First-principles data

hybrid DFT (HSE06) run on MgSnP2O8 [C2/m], -1.5% biaxial strain in the (100) plane, other dimensions held finished: calculated minimum direct band gap = 5.114 eV